cubic HgAl2S4 (#227) was studied in HSE06, where its total magnetic moment per atom equals 0.00 Bohr magnetons per atom.
Within derived from a calculation of masses (PBEsol's bands fitted to HSE06's, without spin-orbit coupling), LiSi7S (P-3m1) (carriers: electrons) is found to have a limited electron density-of-states effective mass (HSE06) of 1.08 mₑ.